Calculated properties

Formula  Space group  Case  Method  Remark  Isotropic HFCC of niobium-93 [MHz]
monoclinic ZrO2  P21/c, #14  oxygen–niobium defect pair (O_i–Nb_Zr), charge -2, spin 1/2, about C1 symmetry, nucleus: Nb with 8 O at 2.04 to 2.39 Å, part of the defect and with the most spin  r2SCAN on HSE06 geometries  transition-metal guests' couplings missed their lab check; much of the isotropic part may be the PAW potential's error; the PAW potential put a test molecule's isotropic part far off; the orbital term is left out, and may be large; in a test radical the isotropic part was over 25% off the all-electron value  -253